Calculated properties

At the r2SCANh level, tetragonal Li$_{5}$AgO$_{4}$ in I$\bar{4}$, #82 shows a calculated bandgap of 2.84 eV.

According to HSEsol, monoclinic Sr$_{2}$Br$_{3}$ in C2/m, #12 has a total magnetic moment per atom of 0.00 Bohr magnetons per atom.

At the DFT (r2SCAN) level, CoBrCl in Pmn21 shows a total magnetic moment per atom of 0.00 Bohr magnetons per atom.

According to DFT (r2SCAN), cubic Cs$_{2}$FeAuF$_{6}$ in Fm$\bar{3}$m, #225 has a total magnetic moment per atom of 0.00 Bohr magnetons per atom.